## α-cristobalite SiO2(101) at a hydroxyl coverage of 4.9 nm⁻² (one OH per silanol Si), reaction Sn-O-H* + ZnEt2 → Sn-O-ZnEt* + C2H6 (next cycle's ligand exchange; following O-H* + SnCl4 → O-SnCl3* + HCl and then O-SnCl3* + H2O → O-SnCl2(OH)* + HCl and then O-SnCl2(OH)* + H2O → O-SnCl(OH)2* + HCl and then O-SnCl(OH)2* + H2O → O-Sn(OH)3* + HCl; the grafted Sn is bonded to one O and one OH of the surface), 1.63 nm² surface cell
transition-state theory on HSE06-D3(BJ)//r2SCAN+rVV10 results
remark: r2SCAN+rVV10 missed its lab check on barriers; the starting surface has a lower form
log10 of the gas-surface reaction rate per available site (s⁻¹) at a reactant partial pressure of 1 Torr and 100 °C: 1.9
log10 of the gas-surface reaction rate per available site (s⁻¹) at a reactant partial pressure of 1 Torr and 200 °C: 1.7
log10 of the gas-surface reaction rate per available site (s⁻¹) at a reactant partial pressure of 1 Torr and 300 °C: 1.6
log10 of the gas-surface reaction rate per available site (s⁻¹) at a reactant partial pressure of 1 Torr and 400 °C: 1.5
log10 of the rate constant (s⁻¹) for reaction from the adsorbed state at 100 °C: 3.6
log10 of the rate constant (s⁻¹) for reaction from the adsorbed state at 200 °C: 5.6

## pristine amorphous Al2O3, etch step *AlCl2 + HCl(g) → *AlCl2-Cl + H (on 1 O) (HCl splitting its H-Cl bond; once the site has reacted with 2 HCl), at a site with one Al that starts bonded to O at 1.84, O at 1.87, O at 1.90, Cl at 2.12 and Cl at 2.39 Å, 1.11 nm² cell
transition-state theory on RPBE//r2SCAN+rVV10 results
remark: not checked against measurements; a barrierless path may exist; a higher saddle may lie on the way; a lower path may exist; one patch of a glass that a learned potential made
log10 of the forward rate per vacant site (s⁻¹) from the gas at a reactant partial pressure of 1 Torr and 250 °C: -0.1
log10 of the forward rate per vacant site (s⁻¹) from the gas at a reactant partial pressure of 1 Torr and 600 °C: 0.8
log10 of the rate constant in s⁻¹ for reaction from the adsorbed state at 25 °C: 2.1
log10 of the rate constant in s⁻¹ for reaction from the adsorbed state at 250 °C: 6.5
log10 of the rate constant in s⁻¹ for reaction from the adsorbed state at 600 °C: 8.8

## H-terminated Ge(110), reaction GaCl3(g) + H* → GaCl2* + HCl(g) (exchange with a surface group; the two bonds swap partners) at a surface Ge atom, surface cell area 1.36 nm²
transition-state theory on ωB97M-V//r2SCAN+rVV10 with a CCSD(T) cluster correction results
remark: not checked against measurements
log10 of the rate in s⁻¹ per unoccupied site for gas-phase reactant at 1 Torr crossing the barrier at 300 °C: -6.5
log10 of the rate in s⁻¹ per unoccupied site for gas-phase reactant at 1 Torr crossing the barrier at 400 °C: -5.1
log10 of the rate in s⁻¹ per unoccupied site for gas-phase reactant at 1 Torr crossing the barrier at 500 °C: -4.2
log10 of the rate constant in s⁻¹ from the adsorbed state at 300 °C: -0.2
log10 of the rate constant in s⁻¹ from the adsorbed state at 400 °C: 1.8
log10 of the rate constant in s⁻¹ from the adsorbed state at 500 °C: 3.3

## Si(100)-(2×1)-H with singly H-terminated dimer atoms, reaction Si-H* + VOCl3 → Si-VOCl2* + HCl (ligand exchange on a hydrogen-ended surface), surface cell area 1.18 nm²
transition-state theory on r2SCAN+rVV10 results
remark: not checked against measurements
log10 of the rate in s⁻¹ per unoccupied site for gas-phase reactant at 1 Torr crossing the barrier at 100 °C: -12.1
log10 of the rate in s⁻¹ per unoccupied site for gas-phase reactant at 1 Torr crossing the barrier at 200 °C: -9.2
log10 of the rate in s⁻¹ per unoccupied site for gas-phase reactant at 1 Torr crossing the barrier at 300 °C: -7.3
log10 of the rate in s⁻¹ per unoccupied site for gas-phase reactant at 1 Torr crossing the barrier at 400 °C: -5.9
log10 of the rate constant in s⁻¹ from the adsorbed state at 100 °C: -5.0
log10 of the rate constant in s⁻¹ from the adsorbed state at 200 °C: -1.3